Relaxed structures from a DFT study of N on Si's site at the C core of the 30° Shockley partial in SiC (F-43m)

They can include metastable forms and reference structures, such as a clean host or a free molecule. Learned potentials proposed many of the starting structures, and made any amorphous part.

The defect in the dipole's cell (C288NSi287, charge -1), relaxed in r2SCAN:
576
Lattice="16.4965 -15.1155 0.7512 15.6266 15.1155 -0.6638 0 0 12.3218" pbc="T T T"
C 9.606 7.225 -0.28
Si 20.339 5.351 -0.166
C 20.324 7.232 -0.172
Si 11.402 7.847 -0.193
Si 22.094 7.872 -0.225
C 11.425 9.745 -0.171
C 16.847 2.196 -0.054
Si 13.263 2.824 -0.092
Si 18.611 2.831 -0.079
C 13.219 4.71 -0.147
C 18.57 4.715 -0.125
Si 14.999 5.336 -0.123
C 14.987 7.224 -0.134
Si 16.769 7.852 -0.129
C 16.779 9.739 -0.105
Si 13.222 10.368 -0.109
Si 18.56 10.369 -0.124
C 18.588 12.253 -0.073
Si 16.922 0.31 0.035
C 13.273 12.26 -0.039
Si 15.075 12.897 -0.02
Si 15.255 -2.204 0.147
C 15.159 -0.32 0.06
Si 11.591 0.332 0.092
C 13.494 -2.833 0.183
Si 20.631 -2.188 0.179
C 9.797 -0.196 0.178
C 22.521 -5.334 0.315
C 24.323 -2.761 0.332
Si 9.946 -2.162 0.306
Si 8.253 -4.783 0.383
Si 24.316 -4.684 0.385
C 8.263 -2.958 0.371
C 6.468 -5.377 0.454
Si 4.734 -2.225 0.543
C 4.783 -0.335 0.649
Si 26.151 -2.175 0.651
Si 3.081 0.316 0.742
C 31.69 -0.322 0.842
Si 29.935 0.316 0.895
C 3.243 2.21 0.906
C 26.305 -0.286 0.954
Si 5.062 2.825 0.956
C 5.097 4.716 1.045
C 7.549 -0.258 1.075
N 8.808 0.481 1.127
Si 26.523 2.895 1.137
C 8.746 2 1.199
C 26.544 4.766 1.171
Si 6.907 5.306 1.173
Si 8.708 7.865 1.235
C 24.751 2.348 1.256
C 10.498 4.666 1.316
Si 22.993 5.393 1.288
C 22.983 7.26 1.297
Si 10.537 2.752 1.377
Si 21.268 2.847 1.401
C 15.9 4.71 1.425
C 21.234 4.73 1.365
Si 12.298 5.311 1.376
Si 17.675 5.342 1.416
C 12.297 7.211 1.361
C 17.663 7.229 1.406
Si 14.089 7.843 1.403
Si 19.441 7.864 1.379
C 14.108 9.737 1.43
C 19.45 9.752 1.399
Si 15.898 10.368 1.445
C 23.088 -0.31 1.49
C 14.17 2.191 1.471
C 19.512 2.205 1.465
Si 15.94 2.821 1.474
C 15.943 12.26 1.506
Si 17.736 12.897 1.493
C 12.489 -0.326 1.63
C 17.839 -0.318 1.585
Si 14.247 0.304 1.591
Si 19.594 0.32 1.551
Si 24.728 0.528 1.591
C 14.404 -12.903 1.692
Si 16.188 -12.273 1.67
C 16.231 -10.382 1.731
Si 18.018 -9.755 1.739
Si 16.216 -4.718 1.744
C 16.17 -2.834 1.696
Si 12.588 -2.207 1.724
Si 17.937 -2.203 1.687
Si 12.69 -9.735 1.782
C 12.69 -7.857 1.802
C 18.031 -7.864 1.765
Si 14.463 -7.229 1.771
Si 19.819 -7.239 1.797
C 14.444 -5.347 1.762
C 19.811 -5.347 1.781
Si 10.884 -4.721 1.834
Si 21.598 -4.714 1.827
C 10.845 -2.85 1.811
C 21.557 -2.823 1.764
Si 23.334 -2.16 1.784
C 23.416 -7.893 1.911
Si 9.135 -7.238 1.902
C 9.123 -5.372 1.917
Si 7.456 -2.189 1.862
C 25.221 -5.335 1.961
Si 5.607 -4.725 2.009
C 5.647 -2.83 2.031
Si 27.027 -4.731 2.109
Si 5.875 0.319 2.067
C 27.068 -2.836 2.186
Si 28.887 -2.218 2.26
C 2.207 -0.323 2.269
Si 0.456 0.315 2.322
C 29.033 -0.323 2.413
Si 27.299 0.323 2.503
C 5.989 2.17 2.49
C 27.379 2.224 2.646
Si 7.841 2.658 2.746
C 7.826 4.614 2.73
Si 25.659 5.388 2.734
Si 23.889 2.949 2.825
C 23.875 4.8 2.816
Si 9.603 5.297 2.83
C 9.607 7.215 2.8
C 22.162 2.225 2.941
C 13.209 4.693 2.934
Si 20.34 5.352 2.912
C 14.986 7.219 2.945
C 20.324 7.233 2.908
Si 11.401 7.844 2.887
Si 22.095 7.875 2.853
C 11.421 9.745 2.909
Si 22.221 0.332 3.04
C 11.461 2.155 2.958
C 16.851 2.197 3.024
Si 13.242 2.796 2.989
Si 18.613 2.831 2.999
C 18.572 4.716 2.955
Si 14.993 5.328 2.956
Si 16.77 7.852 2.95
C 16.784 9.742 2.974
Si 13.218 10.367 2.972
Si 18.57 10.376 2.955
C 13.264 12.261 3.043
C 18.62 12.267 3.002
C 15.182 -0.322 3.132
C 20.484 -0.31 3.119
Si 16.933 0.31 3.111
Si 15.065 12.896 3.06
C 17.064 -12.904 3.198
Si 18.862 -12.276 3.206
Si 15.261 -2.206 3.225
Si 11.506 0.252 3.158
Si 13.53 -12.266 3.252
C 13.567 -10.377 3.305
C 18.906 -10.384 3.278
Si 20.704 -9.765 3.329
Si 15.346 -9.748 3.281
C 15.353 -7.861 3.306
C 20.721 -7.866 3.35
Si 17.134 -7.234 3.303
C 17.119 -5.347 3.292
Si 13.546 -4.721 3.305
Si 18.899 -4.719 3.305
C 13.506 -2.841 3.259
C 18.852 -2.832 3.252
Si 20.626 -2.195 3.264
C 10.03 -7.866 3.413
Si 11.801 -7.234 3.357
Si 22.518 -7.246 3.423
C 11.785 -5.364 3.354
C 22.522 -5.333 3.394
C 24.332 -2.752 3.408
Si 9.967 -2.227 3.387
C 9.861 -0.462 3.406
C 6.459 -5.368 3.536
Si 8.224 -4.726 3.464
Si 24.319 -4.681 3.463
C 8.195 -2.83 3.476
Si 4.798 -2.221 3.614
Si 26.181 -2.188 3.728
C 4.992 -0.33 3.689
Si 3.175 0.307 3.793
C 31.662 -0.323 3.924
C 26.421 -0.319 4.045
Si 29.912 0.317 3.984
Si 24.774 0.526 3.956
C 3.266 2.201 3.979
Si 5.079 2.809 4.036
C 5.106 4.707 4.119
Si 26.537 2.902 4.222
Si 6.916 5.29 4.24
C 24.78 2.34 4.342
C 26.549 4.769 4.252
Si 8.709 7.863 4.312
C 8.751 2.093 4.398
C 10.514 4.679 4.403
C 21.231 4.729 4.445
Si 22.99 5.392 4.374
C 12.301 7.216 4.44
C 22.98 7.257 4.376
C 14.177 2.19 4.549
C 19.509 2.205 4.545
Si 10.539 2.77 4.457
Si 21.264 2.847 4.484
C 15.9 4.708 4.504
Si 12.304 5.318 4.457
Si 17.673 5.338 4.495
C 17.657 7.222 4.486
Si 14.091 7.845 4.482
Si 19.432 7.851 4.459
C 14.109 9.738 4.508
C 19.431 9.73 4.483
Si 15.898 10.368 4.523
C 23.196 -0.274 4.595
Si 19.584 0.32 4.641
Si 15.943 2.821 4.551
C 15.943 12.26 4.579
Si 17.735 12.898 4.561
Si 16.182 -12.27 4.75
C 12.549 -0.335 4.689
C 17.833 -0.318 4.67
Si 14.276 0.301 4.657
C 14.396 -12.902 4.773
C 16.228 -10.38 4.811
Si 18.016 -9.751 4.819
C 18.031 -7.86 4.845
C 14.444 -5.348 4.847
Si 16.215 -4.718 4.827
C 16.169 -2.834 4.779
C 21.573 -2.81 4.843
Si 12.606 -2.219 4.798
Si 17.934 -2.203 4.77
Si 8.966 0.206 4.823
Si 12.693 -9.734 4.864
C 12.691 -7.858 4.888
Si 14.463 -7.229 4.854
Si 19.82 -7.235 4.877
C 19.813 -5.341 4.861
Si 10.899 -4.759 4.913
Si 21.603 -4.707 4.906
C 10.88 -2.915 4.89
Si 23.362 -2.142 4.871
C 23.42 -7.903 4.982
Si 9.136 -7.251 4.964
C 9.129 -5.393 4.966
C 25.219 -5.335 5.04
Si 5.578 -4.762 5.1
C 5.584 -2.897 5.148
Si 7.353 -2.296 5.11
Si 27.025 -4.732 5.193
C 27.063 -2.837 5.279
Si 28.88 -2.212 5.348
C 2.214 -0.321 5.308
Si 0.46 0.315 5.375
Si 5.743 0.289 5.358
C 29.008 -0.317 5.515
Si 27.252 0.336 5.603
C 5.958 2.179 5.59
C 7.35 -0.497 5.7
C 27.378 2.229 5.732
Si 7.805 2.742 5.845
C 7.808 4.664 5.829
Si 25.655 5.387 5.815
Si 23.894 2.906 5.894
C 23.878 4.777 5.891
Si 9.604 5.313 5.91
C 9.608 7.225 5.881
Si 22.092 7.862 5.933
C 11.496 2.178 6.039
C 22.158 2.225 6.016
C 13.22 4.706 6.015
C 18.57 4.713 6.036
Si 14.999 5.333 6.036
Si 20.338 5.347 5.993
C 14.986 7.222 6.026
C 20.321 7.225 5.988
Si 11.404 7.848 5.967
Si 16.766 7.849 6.031
C 11.425 9.745 5.989
Si 18.552 10.363 6.036
Si 22.255 0.343 6.103
C 16.85 2.196 6.106
Si 13.264 2.816 6.065
Si 18.612 2.83 6.081
C 16.773 9.736 6.055
Si 13.222 10.368 6.05
C 18.573 12.248 6.086
C 13.272 12.26 6.12
Si 15.073 12.897 6.138
C 15.181 -0.322 6.224
C 20.5 -0.304 6.183
Si 11.666 0.286 6.211
Si 16.933 0.309 6.198
C 17.065 -12.904 6.271
Si 13.528 -12.266 6.337
Si 18.863 -12.276 6.279
C 18.855 -2.829 6.331
Si 15.264 -2.205 6.311
Si 20.63 -2.188 6.34
C 9.981 -0.371 6.329
C 13.566 -10.376 6.389
C 18.908 -10.384 6.352
Si 20.706 -9.768 6.404
Si 15.345 -9.748 6.363
C 15.354 -7.86 6.389
C 20.722 -7.869 6.427
Si 11.8 -7.239 6.446
Si 17.134 -7.233 6.384
C 17.12 -5.345 6.374
Si 13.546 -4.723 6.392
Si 18.9 -4.717 6.385
C 13.507 -2.842 6.351
Si 10.002 -2.259 6.413
C 10.023 -7.86 6.497
Si 22.519 -7.249 6.498
C 11.784 -5.372 6.451
C 22.521 -5.337 6.472
Si 8.258 -4.816 6.534
Si 24.316 -4.685 6.543
C 8.28 -2.999 6.534
C 24.322 -2.762 6.492
C 6.464 -5.391 6.615
Si 4.714 -2.232 6.702
Si 26.151 -2.175 6.811
C 4.738 -0.335 6.805
Si 3.054 0.319 6.895
C 31.687 -0.322 6.997
C 26.305 -0.286 7.114
Si 29.933 0.317 7.053
C 3.236 2.212 7.066
Si 5.06 2.82 7.12
C 5.097 4.715 7.206
Si 26.523 2.895 7.299
C 26.544 4.765 7.334
Si 6.904 5.318 7.329
C 7.367 -0.504 7.43
C 24.751 2.347 7.418
Si 22.993 5.389 7.448
Si 8.709 7.871 7.393
C 8.78 2.147 7.457
Si 10.56 2.803 7.532
C 10.523 4.7 7.48
C 21.233 4.728 7.526
Si 12.31 5.33 7.536
C 12.304 7.223 7.522
C 22.982 7.255 7.457
Si 19.432 7.851 7.539
C 14.177 2.193 7.633
C 19.513 2.205 7.626
Si 15.945 2.823 7.633
Si 21.268 2.846 7.562
C 15.901 4.709 7.586
Si 17.674 5.338 7.576
C 17.657 7.222 7.567
Si 14.092 7.849 7.563
C 14.107 9.74 7.59
C 19.431 9.731 7.559
Si 15.895 10.368 7.606
C 23.088 -0.31 7.651
Si 9.001 0.268 7.734
Si 19.596 0.32 7.715
C 15.936 12.259 7.666
Si 17.724 12.895 7.652
Si 16.186 -12.272 7.829
C 12.53 -0.327 7.799
C 17.841 -0.317 7.753
Si 14.276 0.306 7.752
Si 24.728 0.528 7.753
C 14.402 -12.903 7.852
C 16.231 -10.382 7.891
Si 18.018 -9.754 7.898
Si 12.69 -9.736 7.948
C 18.031 -7.863 7.925
Si 14.463 -7.229 7.936
C 14.445 -5.347 7.931
C 19.81 -5.346 7.941
Si 16.217 -4.718 7.909
C 16.172 -2.833 7.864
C 21.557 -2.823 7.923
Si 12.609 -2.21 7.887
Si 17.939 -2.202 7.852
Si 23.334 -2.159 7.944
C 12.69 -7.858 7.975
Si 19.819 -7.237 7.956
Si 10.89 -4.735 7.996
Si 21.598 -4.713 7.985
C 10.859 -2.859 7.973
Si 7.364 -2.305 8.006
C 23.415 -7.885 8.067
Si 9.136 -7.247 8.062
C 9.126 -5.385 8.078
C 25.221 -5.331 8.12
Si 5.579 -4.762 8.168
C 5.591 -2.892 8.195
Si 27.028 -4.728 8.269
C 27.069 -2.834 8.346
Si 5.797 0.272 8.264
Si 28.888 -2.217 8.421
C 2.187 -0.325 8.427
Si 0.444 0.315 8.481
C 29.035 -0.323 8.574
C 5.982 2.157 8.649
Si 27.3 0.323 8.664
C 27.379 2.224 8.807
Si 7.811 2.753 8.909
C 7.807 4.673 8.905
Si 25.66 5.391 8.898
Si 23.889 2.95 8.987
C 23.875 4.802 8.978
Si 9.603 5.321 8.989
C 9.608 7.23 8.961
Si 11.404 7.853 9.048
Si 22.095 7.87 9.014
C 11.476 2.185 9.121
C 22.162 2.225 9.102
Si 13.258 2.816 9.149
C 13.217 4.706 9.096
C 18.572 4.715 9.116
Si 14.999 5.333 9.118
Si 20.34 5.35 9.074
C 14.987 7.222 9.107
C 20.323 7.23 9.068
Si 16.769 7.851 9.112
C 16.779 9.739 9.135
C 11.422 9.75 9.071
Si 13.219 10.37 9.133
Si 18.561 10.367 9.116
Si 22.222 0.333 9.203
C 16.851 2.197 9.187
Si 18.614 2.83 9.161
C 13.264 12.263 9.206
C 18.601 12.258 9.163
Si 15.064 12.897 9.223
C 15.176 -0.319 9.309
C 20.485 -0.31 9.282
Si 11.574 0.303 9.299
Si 16.933 0.311 9.28
C 17.058 -12.904 9.357
Si 13.531 -12.266 9.414
Si 18.854 -12.274 9.364
C 18.904 -10.382 9.438
Si 15.347 -9.749 9.443
C 13.503 -2.833 9.434
C 18.854 -2.832 9.415
Si 15.263 -2.204 9.393
Si 20.628 -2.195 9.426
C 9.79 -0.339 9.367
C 13.568 -10.378 9.469
Si 20.7 -9.761 9.487
C 15.355 -7.862 9.469
C 20.72 -7.863 9.509
Si 11.799 -7.224 9.527
Si 17.136 -7.234 9.464
C 11.779 -5.341 9.532
C 17.121 -5.347 9.455
Si 13.547 -4.715 9.474
Si 18.901 -4.719 9.466
Si 9.941 -2.21 9.495
C 10.03 -7.861 9.58
Si 22.516 -7.237 9.581
C 22.522 -5.328 9.553
Si 8.221 -4.734 9.618
Si 24.319 -4.678 9.623
C 8.183 -2.827 9.614
C 24.332 -2.75 9.569
C 6.457 -5.374 9.695
Si 4.768 -2.242 9.777
Si 26.182 -2.187 9.89
C 4.927 -0.347 9.855
Si 3.143 0.304 9.955
C 31.662 -0.323 10.089
Si 29.913 0.317 10.148
Si 24.775 0.527 10.118
C 3.253 2.2 10.136
C 26.422 -0.318 10.207
Si 5.063 2.813 10.187
C 5.099 4.713 10.277
Si 26.538 2.903 10.384
C 26.55 4.772 10.415
Si 6.901 5.325 10.404
C 8.732 2.146 10.524
C 24.781 2.342 10.503
Si 22.992 5.397 10.536
C 22.982 7.264 10.539
Si 8.707 7.871 10.474
Si 10.54 2.801 10.618
Si 21.265 2.849 10.646
C 10.513 4.696 10.56
C 21.232 4.732 10.607
Si 12.307 5.327 10.618
C 12.302 7.222 10.601
C 17.657 7.222 10.648
Si 14.092 7.848 10.643
Si 19.432 7.851 10.62
C 19.43 9.729 10.642
C 14.174 2.195 10.712
C 19.509 2.206 10.707
Si 15.944 2.822 10.713
C 15.9 4.709 10.666
Si 17.674 5.338 10.656
C 14.11 9.74 10.67
Si 15.898 10.369 10.686
C 15.943 12.26 10.743
Si 17.735 12.897 10.727
C 17.832 -0.318 10.835
C 23.198 -0.273 10.757
Si 14.251 0.31 10.827
Si 19.584 0.32 10.804
C 14.396 -12.904 10.935
Si 16.182 -12.271 10.912
C 16.169 -2.834 10.943
Si 17.936 -2.203 10.933
C 12.477 -0.315 10.867
Si 8.894 0.284 10.905
C 16.229 -10.381 10.973
Si 18.016 -9.751 10.98
Si 12.693 -9.731 11.026
C 18.032 -7.861 11.007
Si 14.465 -7.228 11.016
Si 19.821 -7.234 11.038
C 14.445 -5.346 11.009
C 19.815 -5.341 11.022
Si 16.217 -4.718 10.989
C 21.574 -2.809 11.005
Si 12.591 -2.196 10.965
Si 23.364 -2.141 11.033
C 12.692 -7.852 11.05
C 23.413 -7.881 11.146
Si 9.135 -7.236 11.128
C 9.122 -5.367 11.131
Si 10.876 -4.701 11.078
Si 21.605 -4.705 11.068
C 10.829 -2.799 11.051
C 25.22 -5.33 11.202
Si 7.338 -2.291 11.246
Si 5.576 -4.764 11.26
C 5.578 -2.902 11.301
Si 27.026 -4.729 11.356
C 27.064 -2.835 11.441
Si 28.881 -2.211 11.511
C 2.217 -0.322 11.482
Si 0.461 0.314 11.544
Si 5.721 0.295 11.487
C 7.334 -0.482 11.724
C 29.01 -0.317 11.679
C 5.939 2.183 11.734
Si 27.253 0.336 11.765
C 27.379 2.229 11.893
Si 7.773 2.771 11.974
C 7.798 4.682 11.979
Si 25.655 5.393 11.976
Si 23.895 2.909 12.055
C 23.879 4.781 12.052
Si 9.597 5.314 12.071
C 11.492 2.203 12.196
C 22.159 2.227 12.177
C 20.501 -0.304 12.344
Si 22.256 0.344 12.265
C 17.065 -12.905 12.434
Si 18.862 -12.277 12.441
Si 13.529 -12.266 12.498
C 13.568 -10.377 12.548
C 18.907 -10.385 12.515
Si 15.347 -9.749 12.524
C 15.356 -7.862 12.548
Si 17.136 -7.234 12.545
C 17.122 -5.347 12.534
Si 13.542 -4.714 12.549
Si 18.902 -4.718 12.546
C 18.856 -2.83 12.492
Si 20.703 -9.766 12.565
C 20.721 -7.867 12.59
Si 11.795 -7.222 12.6
C 11.773 -5.344 12.599
C 10.022 -7.849 12.657
Si 22.517 -7.244 12.665
